| Compound | Symmetry | Case | Functional | Relative enthalpy ΔH vs. the P4/nmm polymorph [meV/atom] |
|---|---|---|---|---|
| Pb2SSe | Pmmn | at 1.5 GPa | rVV10 | -1.21 |